First-principles data

When the V_O–Sr_Zr pair in monoclinic zirconium(IV) oxide (charge -1, spin 1/2, on the O site with 3 Zr at a mean 2.09 Å, about C1 symmetry, nucleus: Zr with 6 O at 2.07 to 2.18 Å, with the most spin) is calculated with PBEsol on HSE06 geometries (remark: hardly checked against measurements for such a metal; much of the isotropic part may be the PAW potential's error; the isotropic part is numerically unsure by about 3 MHz; the orbital term is left out, and may be large; the isotropic part lacks core polarization), the ⁹¹Zr Fermi contact term A_iso is -115 MHz. When the Y_Zr–Al_Si pair in zircon-type ZrSiO4 (charge -1, spin 1/2, about Cs symmetry, nucleus: Zr with 8 O at 2.11 to 2.28 Å, 2.28 Å from the atom with the most spin) is calculated with HSE (remark: the isotropic part is numerically unsure by about 3 MHz; the isotropic part lacks core polarization), the ⁹¹Zr Fermi contact term A_iso is 7.87 MHz.